{"compound": "Ti5CN4", "space_group": "R-3m", "method": "DFT-r2SCAN", "heat of formation [eV atom⁻¹]": -1.76}
{"compound": "Zr4CoGa3", "space_group": "Pmm2", "method": "DFT-r2SCAN", "heat of formation [eV atom⁻¹]": -0.56}
{"compound": "ZnNi2O4", "space_group": "I4_1/amd", "method": "DFT-r2SCAN", "heat of formation [eV atom⁻¹]": -1.27}
{"compound": "Ag2TiO3 (silver titanate)", "space_group": "C2/c", "method": "DFT-r2SCAN", "heat of formation [eV atom⁻¹]": -1.73}
{"compound": "CsSrHg4", "space_group": "P6/mmm", "method": "DFT-r2SCAN", "heat of formation [eV atom⁻¹]": -0.42}
{"compound": "ordered ZnTe0.5S0.5", "space_group": "Cm", "method": "DFT-r2SCAN", "heat of formation [eV atom⁻¹]": -0.73}
{"compound": "Y4NiGa3", "space_group": "Pmm2", "method": "DFT-r2SCAN", "heat of formation [eV atom⁻¹]": -0.62}
{"compound": "Ba4HgO", "space_group": "Cmcm", "method": "rev-vdW-DF2", "heat of formation [eV atom⁻¹]": -1.07}